Simulation summary

Calculations on InAlTe3 in Cc with DFT-PBEsol (remark: doubtful) yield a hole eff. mass (directional harmonic avg.) of 0.310 m0.
Calculations on Hf₂ZrSnS₈ in C2/m with DFT (LDA) yield a hole eff. mass (directional harmonic avg.) of 0.752 m0.
With r2SCAN+D3(BJ)-ATM, we obtain for ordered W₀.₂₅Mo₀.₇₅SeTe in Cm a hole eff. mass (directional harmonic avg.) of 1.075 m0.
Calculations on GeBiTe3 in P-31m with r2SCAN+D3(BJ) yield a hole eff. mass (directional harmonic avg.) of 0.372 m0, a shear modulus (VRH average) of 12.57 GPa, a polycrystalline Young's modulus (Hill) of 31.90 GPa, an elastic tensor component C11 of 59.75 GPa, an elastic tensor component C12 of 19.57 GPa and an elastic tensor component C13 of 11.43 GPa.
With rev-vdW-DF2, we obtain for a free-standing 2D crystal of Sn₃Se₂S₄ in P1̄ (layer count 2) (remark: doubtful) a hole eff. mass (directional harmonic avg.) of 0.464 m0.
With DFT-PBEsol, we obtain for Zr₂FePtAs₂ in I4̄2d a hole eff. mass (directional harmonic avg.) of 1.072 m0.
With TASK, we obtain for BaCa₂MgSi₂O₈ in P3̄ (remark: doubtful) a hole eff. mass (directional harmonic avg.) of 3.723 m0.
Calculations on a free-standing 2D crystal of Ca₂MnBr₆ in C2/m (layer count 2) with DFT (LDA) (remark: doubtful) yield a hole eff. mass (directional harmonic avg.) of 1.054 m0.
Calculations on LiTaCoAl in F4̄3m with TASK yield a hole eff. mass (directional harmonic avg.) of 0.429 m0.
With SCAN, we obtain for AuAlSe₂ in I4̄2d a hole eff. mass (directional harmonic avg.) of 0.212 m0.
Calculations on ordered Mg₀.₃₇₅Cd₀.₁₂₅Hg₀.₅Se in C2 with DFT (r2SCAN) yield a hole eff. mass (directional harmonic avg.) of 0.570 m0.
Calculations on CsKSiF₂Br₂Cl₂ in F222 with MVS (remark: doubtful) yield a hole eff. mass (directional harmonic avg.) of 1.687 m0.
Calculations on Mg₂AgAlSe₄ in I4̄2m with DFT (r2SCAN) yield a hole eff. mass (directional harmonic avg.) of 1.619 m0.
Calculations on La₂YScO₆ in R3 with LAK yield a hole eff. mass (directional harmonic avg.) of 1.632 m0 and a mixing energy relative to LaYO₃ and LaScO₃ in the R3̄ structure of 6.362 meV per atom.
Calculations on CaInO2Cl in C2/m with DFT-PBEsol (remark: doubtful) yield a hole eff. mass (directional harmonic avg.) of 3.697 m0.
With SG4, we obtain for Be4SiC3N8 in C2 a hole eff. mass (directional harmonic avg.) of 0.702 m0 and a mixing energy relative to BeCN₂ and BeSiN₂ in the I4̄2d structure of 71.73 meV per atom.
Calculations on a sheet of Ge4SSe3 in P21/m (2 layers) with DFT (LDA) yield a hole eff. mass (directional harmonic avg.) of 0.405 m0.
Calculations on a free-standing 2D crystal of RaGa₂Br₆ in R3 (1-layer) with mTASK (remark: doubtful) yield a hole eff. mass (directional harmonic avg.) of 9.276 m0.
Calculations on FrCdP in P4/nmm with r2SCAN+SOC yield a hole eff. mass (directional harmonic avg.) of 0.221 m0.
With DFT-PBEsol, we obtain for MgPb4S4Se in C2/m a hole eff. mass (directional harmonic avg.) of 0.197 m0, a shear modulus (VRH average) of 29.70 GPa, a polycrystalline Young's modulus (Hill) of 75.26 GPa, a VRH Poisson's ratio of 0.267 and a longitudinal sound velocity vl (polycrystalline) of 3.618 km s⁻¹.
With DFT-PBEsol, we obtain for K₂Na₂HgAs₂ in R3̄m a hole eff. mass (directional harmonic avg.) of 1.084 m0, a shear modulus (VRH average) of 5.72 GPa, a polycrystalline Young's modulus (Hill) of 15.53 GPa, an elastic tensor component C11 of 30.50 GPa and an elastic tensor component C12 of 9.45 GPa.
Calculations on BeZnCd4Te6 in Cm with DFT (r2SCAN) yield a hole eff. mass (directional harmonic avg.) of 0.282 m0 and a mixing energy relative to BeCd₂Te₃ and ZnCd₂Te₃ in the Cmc21 structure of 1.895 meV per atom.
Calculations on KGaPo₂ in I4/mcm with TM yield a hole eff. mass (directional harmonic avg.) of 0.511 m0.
With DFT (r2SCAN), we obtain for SnCd₃Se₄ in I4̄2m a hole eff. mass (directional harmonic avg.) of 0.767 m0.
Calculations on a free-standing 2D crystal of InSiS₃ in C2/m (layer count 2) with rev-vdW-DF2 (remark: doubtful) yield a hole eff. mass (directional harmonic avg.) of 0.854 m0.
With PBEsol+D3(BJ), we obtain for BaCaAg₂TeSF₂ in Imm2 a hole eff. mass (directional harmonic avg.) of 0.576 m0.
With DFT (r2SCAN), we obtain for Sr2Ag2ZrSe5 in C2/m a hole eff. mass (directional harmonic avg.) of 0.403 m0.
With DFT (r2SCAN), we obtain for BiYO₃ in Pna2₁ (remark: doubtful) a hole eff. mass (directional harmonic avg.) of 2.201 m0.
Calculations on In₂ZrCl₆ in C2/m with DFT-PBEsol (remark: doubtful) yield a hole eff. mass (directional harmonic avg.) of 0.901 m0.
Calculations on a free-standing 2D crystal of ordered Hf₀.₅Zr₀.₅S₁.₅Se₀.₅ in C2/m (layer count 3) with rVV10 yield a hole eff. mass (directional harmonic avg.) of 0.236 m0.
With r2SCAN+D3(BJ)-ATM, we obtain for Li3NbO4 in Pmn21 (remark: doubtful) a hole eff. mass (directional harmonic avg.) of 3.503 m0.
Calculations on GeS₂ in P2₁/c with HSE06+D3(BJ) yield a hole eff. mass (directional harmonic avg.) of 0.769 m0.